orthorhombic LuTaN2O (space group Ima2) by r²SCAN-L -> hole mass (harmonic mean over directions) 1.422 m_e
trigonal sodium indium sulfide (NaInS2) (space group P3m1) by MGGAC (remark: doubtful) -> hole mass (harmonic mean over directions) 0.806 m_e
rhombohedral BeCd3Te3Se (space group R3m) by r²SCAN -> hole mass (harmonic mean over directions) 0.373 m_e, highest zone-centre vibration of the computed cell 400.2 cm⁻¹, energy of mixing from BeCd3Se4 and BeCd3Te4 in the P-43m structure 13.03 meV/atom
trigonal Sr2GeN2F2 (space group P-3m1) by DFT-LDA (remark: doubtful) -> hole mass (harmonic mean over directions) 3.686 m_e
Ga4S4TeSe (space group Imm2) by mTASK (remark: doubtful) -> hole mass (harmonic mean over directions) 2.765 m_e
monoclinic rubidium potassium thallium iodide (Rb2KTlI4) (space group P2/m) by LAK (remark: doubtful) -> hole mass (harmonic mean over directions) 1.753 m_e
rhombohedral sodium iridium sulfide (NaIrS2) (space group R-3m) by vdW-DF3-opt1 -> hole mass (harmonic mean over directions) 0.918 m_e
Zr2HgI2Br2 (space group C2/m) by GGA-PBEsol -> hole mass (harmonic mean over directions) 0.958 m_e, shear modulus (Hill average) 8.86 GPa, Young's modulus (Hill average) 22.20 GPa, Poisson's ratio (Hill average) 0.252, longitudinal speed of sound in a polycrystal 2.107 km/s
monoclinic Mg2CdHgZn2Te6 (space group P2) by DFT-LDA (remark: doubtful: the cell isn't fully relaxed) -> hole mass (harmonic mean over directions) 0.326 m_e, energy of mixing from MgCdZnTe3 and MgHgZnTe3 in the P2 structure -0.072 meV/atom
tetragonal ordered Mg0.25Cd0.25Zn0.5S (space group I-42m) by r²SCAN+D3(BJ)-ATM -> hole mass (harmonic mean over directions) 0.487 m_e
tetragonal lithium gallium diselenide (space group P-4m2) by MGGAC (remark: doubtful) -> hole mass (harmonic mean over directions) 0.635 m_e
rhombohedral In4Al3PAs6 (space group R3m) by TM -> hole mass (harmonic mean over directions) 0.175 m_e
monoclinic indium gallium selenide (InGa5Se6) (space group Cm) by rVV10 -> hole mass (harmonic mean over directions) 0.264 m_e, shear modulus (Hill average) 16.46 GPa, Young's modulus (Hill average) 41.47 GPa, highest zone-centre vibration of the computed cell 283.6 cm⁻¹, energy of mixing from GaSe and InSe in the C2/m structure 0.522 meV/atom, Poisson's ratio (Hill average) 0.260
Y2ScInN4 (space group P4/mmm) by HSE (remark: doubtful) -> hole mass (harmonic mean over directions) 0.517 m_e
orthorhombic SnGe2S6 (space group Fdd2) by GGA-PBEsol -> hole mass (harmonic mean over directions) 1.794 m_e, shear modulus (Hill average) 5.69 GPa, Young's modulus (Hill average) 13.97 GPa, Poisson's ratio (Hill average) 0.228, longitudinal speed of sound in a polycrystal 2.348 km/s
trigonal ordered Mg0.25Hg0.25Zn0.5S (space group P3m1) by AM05 -> hole mass (harmonic mean over directions) 0.429 m_e